V_O + 2F defect close to the orthorhombic Hf0.5Zr0.5O2(100)/amorphous Al2O3 interface, within non-crystalline Al2O3, 0.7 Å from interface no. 1 | r2SCAN (remark: one site in one model; not checked against measurements) | binding energy (positive if bound) relative to 2 separate atoms of interstitial F 4.5 Å into the amorphous Al2O3 (Fermi level at the CBM of orthorhombic Hf0.5Zr0.5O2): 2.32 eV